Q: What does PBEsol give for ordered W₁.₅Mo₀.₅CrN₃ in R3?
A: The calculated density is 12.43 g/cc, the average nearest-neighbour interatomic distance is 2.101 Å, the unit cell dimension a is 4.831 Å, the c lattice constant is 16.57 Å, the mean interatomic distance between molybdenum and its 6 nearest neighbouring atoms is 2.138 Å and the mean interatomic distance between chromium and its 6 nearest neighbouring atoms is 2.110 Å.

Task: estimate the PBEsol result for the osmium ruthenium phosphide OsRu₃P₈ in C2/m.
Answer: calculated density 7.145 g/cc, average nearest-neighbour interatomic distance 2.272 Å, unit cell dimension a 10.20 Å, cell parameter along the b axis 5.750 Å, c lattice constant 5.874 Å and β angle of the conventional unit cell 90.03 °

Task: estimate the PBE result for ordered Ba₂Hf₀.₅Zr₀.₅SnO₆ in I4/mmm.
Answer: calculated density 6.992 g/cc, average nearest-neighbour interatomic distance 2.264 Å, unit cell dimension a 5.956 Å, c lattice constant 16.71 Å, mean interatomic distance between zirconium and its 6 nearest neighbouring atoms 2.110 Å and mean interatomic distance between hafnium and its 6 nearest neighbouring atoms 2.099 Å

Task: estimate the r2SCAN result for AlBSbAs in Pm.
Answer: calculated density 4.662 g/cc, average nearest-neighbour interatomic distance 2.294 Å, unit cell dimension a 6.835 Å, cell parameter along the b axis 3.841 Å, c lattice constant 12.85 Å and β angle of the conventional unit cell 97.90 °

Q: What does PBEsol give for Ge₉Sn₂C in Cm?
A: The calculated density is 5.611 g/cc, the average nearest-neighbour interatomic distance is 2.310 Å, the unit cell dimension a is 6.891 Å, the cell parameter along the b axis is 11.97 Å, the c lattice constant is 12.97 Å and the β angle of the conventional unit cell is 90.86 °.

Q: What does LDA give for Pd8Sn3PbGe4 in Cm?
A: The calculated density is 10.29 g/cc, the average nearest-neighbour interatomic distance is 2.550 Å, the unit cell dimension a is 12.40 Å, the cell parameter along the b axis is 7.095 Å, the c lattice constant is 8.807 Å and the β angle of the conventional unit cell is 134.7 °.

Task: estimate the PBEsol result for Ge₃C in P3m1.
Answer: calculated density 5.595 g/cc, average nearest-neighbour interatomic distance 2.145 Å and mean interatomic distance between carbon and its 4 nearest neighbouring atoms 2.117 Å

Q: What does PBE give for the hafnium zirconium tantalum nitride Hf₂ZrTa₃N₆ in P6̄2m?
A: The calculated density is 13.22 g/cc, the average nearest-neighbour interatomic distance is 2.224 Å, the unit cell dimension a is 5.288 Å, the c lattice constant is 5.577 Å, the mean interatomic distance between zirconium and its 6 nearest neighbouring atoms is 2.296 Å and the mean interatomic distance between hafnium and its 6 nearest neighbouring atoms is 2.278 Å.

Q: What does PBE+D3(BJ) give for NbWSeS₃ in Cm?
A: The calculated density is 6.760 g/cc, the average nearest-neighbour interatomic distance is 2.437 Å, the unit cell dimension a is 11.33 Å, the cell parameter along the b axis is 6.525 Å, the c lattice constant is 7.059 Å and the β angle of the conventional unit cell is 121.7 °.

Q: What does PBEsol give for ZnCuSi₂O₆ in Cm?
A: The calculated density is 4.792 g/cc, the average nearest-neighbour interatomic distance is 1.732 Å, the unit cell dimension a is 11.69 Å, the cell parameter along the b axis is 2.760 Å, the c lattice constant is 6.465 Å and the β angle of the conventional unit cell is 110.9 °.

Q: What does PBE give for ordered Cd₀.₅Zn₀.₅O in Pmc2₁?
A: The calculated density is 5.979 g/cc, the average nearest-neighbour interatomic distance is 2.057 Å, the unit cell dimension a is 3.440 Å, the cell parameter along the b axis is 6.072 Å, the c lattice constant is 5.579 Å and the mean interatomic distance between cadmium and its 4 nearest neighbouring atoms is 2.229 Å.

Task: estimate the PBE result for ordered Zn₀.₇₅Cd₀.₂₅O in Pm3̄m.
Answer: calculated density 6.930 g/cc, average nearest-neighbour interatomic distance 2.235 Å, unit cell dimension a 4.469 Å, mean interatomic distance between cadmium and its 6 nearest neighbouring atoms 2.235 Å and mean interatomic distance between zinc and its 6 nearest neighbouring atoms 2.235 Å

Task: estimate the r2SCAN result for ordered Hf₀.₂₅Zr₀.₇₅NbN₂ in P6̄m2.
Answer: calculated density 8.634 g/cc, average nearest-neighbour interatomic distance 2.228 Å, unit cell dimension a 6.115 Å, c lattice constant 5.559 Å, mean interatomic distance between hafnium and its 6 nearest neighbouring atoms 2.266 Å and mean interatomic distance between zirconium and its 6 nearest neighbouring atoms 2.284 Å

Task: estimate the PBEsol result for PdPt₃Ge₂Si₂ in Pm.
Answer: calculated density 11.99 g/cc, average nearest-neighbour interatomic distance 2.453 Å, unit cell dimension a 5.660 Å, cell parameter along the b axis 3.614 Å, c lattice constant 12.09 Å and β angle of the conventional unit cell 90.03 °

Q: What does r2SCAN give for Cs₂PbCdBr₅Cl in Pmmm?
A: The calculated density is 4.533 g/cc, the average nearest-neighbour interatomic distance is 3.001 Å, the unit cell dimension a is 5.716 Å, the cell parameter along the b axis is 5.776 Å, the c lattice constant is 11.32 Å and the mean interatomic distance between bromine and its 2 nearest neighbouring atoms is 2.859 Å.

Task: estimate the PBE+D3(BJ) result for the tantalum molybdenum tungsten oxide Ta₂MoWO₁₁ in R3m.
Answer: calculated density 5.741 g/cc, average nearest-neighbour interatomic distance 1.817 Å, unit cell dimension a 5.677 Å, c lattice constant 25.43 Å, mean interatomic distance between molybdenum and its 4 nearest neighbouring atoms 1.773 Å and mean interatomic distance between tungsten and its 4 nearest neighbouring atoms 1.785 Å

Q: What does r2SCAN give for ordered Ge₁.₅Si₁.₅N₄ in Pm?
A: The calculated density is 4.332 g/cc, the average nearest-neighbour interatomic distance is 1.758 Å, the unit cell dimension a is 7.816 Å, the cell parameter along the b axis is 2.990 Å, the c lattice constant is 7.817 Å and the β angle of the conventional unit cell is 119.6 °.

Q: What does PBE give for ordered LiTa₀.₅Nb₀.₅O₃ in R3?
A: The calculated density is 5.874 g/cc, the average nearest-neighbour interatomic distance is 1.940 Å, the mean interatomic distance between tantalum and its 6 nearest neighbouring atoms is 2.013 Å and the mean interatomic distance between niobium and its 6 nearest neighbouring atoms is 2.012 Å.

Q: What does PBE give for Zr₃CP in R3c?
A: The calculated density is 5.862 g/cc, the average nearest-neighbour interatomic distance is 2.368 Å, the unit cell dimension a is 6.139 Å, the c lattice constant is 16.49 Å and the mean interatomic distance between phosphorus and its 6 nearest neighbouring atoms is 2.542 Å.

Q: What does PBEsol give for the vanadium tantalum oxide VTaO₄ in Pmma?
A: The calculated density is 4.606 g/cc, the average nearest-neighbour interatomic distance is 1.859 Å, the unit cell dimension a is 3.884 Å, the cell parameter along the b axis is 6.140 Å, the c lattice constant is 8.946 Å and the mean interatomic distance between tantalum and its 5 nearest neighbouring atoms is 1.957 Å.

Task: estimate the PBEsol result for Hf₂ZrSnSi₄O₁₆ in P4̄m2.
Answer: calculated density 6.011 g/cc, average nearest-neighbour interatomic distance 1.712 Å, unit cell dimension a 6.565 Å, c lattice constant 5.995 Å, mean interatomic distance between tin and its 8 nearest neighbouring atoms 2.194 Å and mean interatomic distance between zirconium and its 8 nearest neighbouring atoms 2.191 Å

Experimentally, HfSiO4 (tetragonal, I41/amd) has a density of 7 g/cm³ (298 K).
Q: What does PBE give for hafnium orthosilicate in C2?
A: The calculated density is 3.798 g/cc, the average nearest-neighbour interatomic distance is 1.757 Å, the unit cell dimension a is 9.374 Å, the cell parameter along the b axis is 5.190 Å, the c lattice constant is 9.744 Å and the β angle of the conventional unit cell is 93.48 °.

Task: estimate the rev-vdW-DF2 result for ordered MoSnS₂.₅Se₁.₅ in Cm.
Answer: calculated density 5.054 g/cc, average nearest-neighbour interatomic distance 2.470 Å, unit cell dimension a 24.06 Å, cell parameter along the b axis 3.494 Å, c lattice constant 6.682 Å and β angle of the conventional unit cell 104.8 °

Q: What does PBEsol give for Pd₂Au₃Sb₂Si₃ in P2/m?
A: The calculated density is 10.34 g/cc, the average nearest-neighbour interatomic distance is 2.589 Å, the unit cell dimension a is 6.385 Å, the cell parameter along the b axis is 2.970 Å, the c lattice constant is 9.840 Å and the β angle of the conventional unit cell is 103.0 °.

Q: What does PBE+D3(BJ) give for ordered BiSbS₁.₅Te₁.₅ in Cm?
A: The calculated density is 6.698 g/cc, the average nearest-neighbour interatomic distance is 2.859 Å and the mean interatomic distance between tellurium and its 3 nearest neighbouring atoms is 3.084 Å.

Task: estimate the PBE result for intermetallic EuLu₃Hg₂Cd₂ in P4̄m2.
Answer: calculated density 10.50 g/cc, average nearest-neighbour interatomic distance 3.191 Å, unit cell dimension a 5.241 Å, c lattice constant 7.503 Å, mean interatomic distance between europium and its 8 nearest neighbouring atoms 3.279 Å and mean interatomic distance between lutetium and its 8 nearest neighbouring atoms 3.205 Å

Task: estimate the PBEsol result for BeZnGe₂As₂P₂ in C2.
Answer: calculated density 4.533 g/cc, average nearest-neighbour interatomic distance 2.265 Å, unit cell dimension a 7.633 Å, cell parameter along the b axis 10.82 Å, c lattice constant 5.390 Å and β angle of the conventional unit cell 134.8 °

Q: What does rev-vdW-DF2 give for CdSnI₃Br in Cm?
A: The calculated density is 5.186 g/cc, the average nearest-neighbour interatomic distance is 2.968 Å, the unit cell dimension a is 13.88 Å, the cell parameter along the b axis is 4.302 Å, the c lattice constant is 7.558 Å and the β angle of the conventional unit cell is 101.0 °.

Q: What does PBE give for B₄AlSbAs₄ in Cm?
A: The calculated density is 4.928 g/cc, the average nearest-neighbour interatomic distance is 2.143 Å, the unit cell dimension a is 18.74 Å, the cell parameter along the b axis is 3.577 Å, the c lattice constant is 5.135 Å and the β angle of the conventional unit cell is 105.7 °.

Task: estimate the PBE result for Ta2NbCo8Al in C2/m.
Answer: calculated density 10.72 g/cc, average nearest-neighbour interatomic distance 2.482 Å, unit cell dimension a 8.817 Å, cell parameter along the b axis 5.335 Å, c lattice constant 6.798 Å and β angle of the conventional unit cell 112.5 °

Q: What does PBEsol give for GeHfSiN₄ in Pm?
A: The calculated density is 6.094 g/cc, the average nearest-neighbour interatomic distance is 1.828 Å, the unit cell dimension a is 7.981 Å, the cell parameter along the b axis is 3.128 Å, the c lattice constant is 8.087 Å and the β angle of the conventional unit cell is 115.2 °.

Task: estimate the PBEsol result for zincblende Si₀.₅Ge₀.₅.
Answer: calculated density 3.936 g/cc, average nearest-neighbour interatomic distance 2.399 Å, mean interatomic distance between germanium and its 4 nearest neighbouring atoms 2.399 Å and mean interatomic distance between silicon and its 4 nearest neighbouring atoms 2.399 Å